PBEsol on HSE06 geometries run on c-BN, B-site C next to N-site O, charge -1, spin 1/2, about Cs symmetry, nucleus: O with 3 B at 1.46 to 1.52 Å, part of the defect, 2.1 Å from the atom with the most spin finished: ¹⁷O hyperfine coupling (A_xx + A_yy + A_zz)/3 = -46.2 MHz, electron–nuclear dipolar coupling constant T for ¹⁷O (A∥ = A_iso + 2T) = -11.5 MHz, ¹⁷O quadrupolar coupling constant C_Q = 9.55 MHz, Voronoi spin population of the atom = 0.063 electrons
HSE06 hybrid DFT run on beta-Si3N4 (space group P63/m, #176), Si-site C next to Si-site Hf, charge -1, spin 1/2, about Cs symmetry, nucleus: C with 3 N at 1.38 to 1.46 Å, part of the defect and with the most spin finished: isotropic ¹³C hyperfine coupling constant = 141 MHz, ¹³C anisotropic hyperfine parameter b (A∥ = a + 2b) = 74.2 MHz, Voronoi spin population of the atom = 0.626 electrons, site-projected net spin of s character (PAW sphere) = 0.033 electrons, atomic p spin population ρ_p (PAW sphere) = 0.383 electrons
r2SCAN meta-GGA run on amorphous In-Ga-Zn oxide (In:Ga:Zn = 1:1:2), Zn atom (neighbours O at 1.92, 2.00 and 2.05 Å; H at 1.69 Å; nearest metal Zn at 3.03 Å; 1.69 Å from the defect) at an O vacancy holding one H (charge +1; as H on metal; the missing O was bonded to 1 Ga and 3 Zn; nearest metals Zn at 1.8 Å, Zn at 1.8 Å, Zn at 2.2 Å, Ga at 2.7 Å and Zn at 3.3 Å) (remark: such values missed their lab check; a learned potential made the glass; the sign means little, as η is near 1) finished: ⁶⁷Zn NMR quadrupolar coupling parameter C_Q = 12.8 MHz, quadrupole asymmetry parameter η = 0.98
a mean-field microkinetic model on r²SCAN+rVV10//rev-vdW-DF2 (worse than guessing on published processes) run on two-step thermal ALD of Rh on Rh(100), with a [RhCl(PF3)2]2 dose followed by a CH3OH dose, doses: 10 Pa for 2 s then 100 Pa for 10 s, with 5 s purges (remark: this model missed its lab check; no growth of Rh; that may be false, as this functional puts deposition too far uphill) finished: net Rh atom uptake per ALD cycle at 100 °C = 0.039 atoms/nm²
BEEF-vdW on rev-vdW-DF2 geometries run on clean TiN(100) surface, ordered monolayer of the phosphonic acid C11H25O4P (R-PO(OH)2 → RPO3H* + ½ H2, R = 11-hydroxyundecyl) (remark: not checked against measurements; a small difference, which magnifies errors) finished: grafting energy per additional molecule between grafting densities of 3.20 and 3.74 nm⁻² (negative = favourable) = -3.4 eV, grafting energy per additional molecule between grafting densities of 3.74 and 4.48 nm⁻² (negative = favourable) = -3.5 eV
r²SCAN+rVV10//rev-vdW-DF2 run on ZrI4 on Al-terminated ZrAl3(110) with the ZrAl₃-type (D0₂₃) structure (remark: the same calculation in rev-vdW-DF2 missed its lab check on binding energies) finished: G_ads (harmonic), 10 Pa, 200 °C = -1.46 eV, G_ads (harmonic), 10 Pa, 300 °C = -1.18 eV, G_ads (harmonic), 10 Pa, 400 °C = -0.90 eV
optB88-vdW//rev-vdW-DF2 run on HfI4 adsorbed on Si-terminated HfSi(210) (axes b < c < a) (remark: the same calculation in rev-vdW-DF2 missed its lab check) finished: surface binding energy of the adsorbate, E_b (negative if bound) = -3.40 eV, reaction energy of formation from solid hafnium, gaseous HI and gaseous H2 = -8.63 eV
HSE06 on r²SCAN geometries run on amorphous In-Zn-O with In:Zn = 2:1, In atom (bonded to 5 O; 3.71 Å from the defect) at an O vacancy holding one H (charge +1; as H on metal; the missing O was bonded to 4 In; nearest metals In at 1.9 Å, In at 2.1 Å, In at 2.4 Å, In at 2.6 Å and In at 3.3 Å) (remark: such values missed their lab check, which had only other elements; a learned potential made the glass) finished: C_Q (e²qQ/h) of ¹¹⁵In = -190 MHz
DD-PBE0 on HSE06 geometries run on α-quartz SiO2, Si-site Hf next to Si-site Hf, charge -1, spin 1/2, about C1 symmetry, nucleus: Hf with 4 O at 1.93 to 1.96 Å, part of the defect, 3.04 Å from the atom with the most spin finished: Voronoi spin population of the atom = 0.250 electrons
PBEsol on HSE06 geometries run on m-HfO2, Hf-site Ti next to Hf-site Zr, charge -2, spin 1, about C1 symmetry, nucleus: Ti with 7 O at 2.14 to 2.34 Å, part of the defect and with the most spin finished: Voronoi spin population of the atom = 1.370 electrons
BEEF-vdW on rev-vdW-DF2 geometries run on bare Pt(111), ordered monolayer of the thiol C2H6S (R-SH → RS* + ½ H2, R = ethyl), 4.28 molecules per nm², 2 per cell (remark: this kind of calculation missed its lab check; such changes were mostly too negative) finished: Φ_coated − Φ_uncoated = -2.08 eV
r²SCAN+rVV10 run on Ir(111), with a quarter layer of O in fcc hollows (2×2), band of the C-H stretch of CH bonded to two C and Pt (3 modes per cell) at the reacting site after the step Pt(MeCp)Me3 → C9H15Pt* + H* (Pt(MeCp)Me3 dissociates at a C-H bond of the ring's methyl), 1.0 nm² cell (remark: not checked against measurements; the product may have lower forms) finished: I_IR per cell (E ⊥ surface) = 0.3 km/mol